First-principles data

SiH3(NMe2) adsorbed on fluorinated monoclinic HfO2(001), with 7.6 bridging F per nm², coverage 0.95 per nm², reacted: split into SiC2H8N (on Hf and O) and H (on Hf), 1 Si-H bond opened; HSE06-D3//r2SCAN+rVV10 (remark: not checked against measurements; one of several forms of this termination; the surface is metastable, as it has a lower form; other products may be lower); energy of reactive adsorption from the gas phase, negative for exothermic adsorption -1.39 eV
single In atom on S-deficient freestanding monolayer 1T-HfS2, one S atom removed from the top surface; rev-vdW-DF2 on r2SCAN+rVV10 geometries (remark: the same calculation in r2SCAN+rVV10 missed its lab check); binding strength at the deepest site, measured from the isolated atom (positive if bound) 2.30 eV; relative energy of the permeation transition state (reference: isolated atom) 1.43 eV; lowest-energy-site energy with respect to an adatom on the pristine monolayer -0.01 eV; relative energy of the pass-through transition state (zero: adatom on pristine sheet) 3.72 eV
isolated neutral Si–Ar atom pair, lowest electronic state found, relative to the separate atoms; scalar-relativistic PBE0 (remark: not checked against measurements); interaction energy at a separation of 0.45 Å 864.6 eV; interaction energy at a separation of 0.5 Å 641.5 eV; interaction energy at a separation of 0.6 Å 379.3 eV; interaction energy at a separation of 0.7 Å 243.5 eV; interaction energy at a separation of 0.8 Å 166.5 eV; interaction energy at a separation of 0.9 Å 116.4 eV
reaction NiCl* → Ni* + Cl* on Al/Ni-terminated NiAl(110) precovered with 7.5 Al(CH3) per nm², 0.94 nm² cell; rev-vdW-DF2 (remark: this method missed its lab check on clean surfaces' barriers; the barrier may be too high, as the path starts above the reactants' lowest state; the layer rearranges into a higher form than its reference, and a lower one may exist; a reactant or product has no intact minimum); ΔETS relative to the clean surface (gas-phase reference for both) 0.43 eV